First-principles data

We ran RPA@PBEsol//r2SCAN+rVV10 on the reaction HCl(g) → HCl(surface, split or whole) on hydroxylated monoclinic HfO2(-111), with 2.3 terminal OH and 2.3 bridging OH per nm², after adsorbing 1.5 HCl per nm² (1.31 nm² cell) (remark: not checked against measurements) and found that its mean reaction energy (from zero up to this coverage) is -1.73 eV.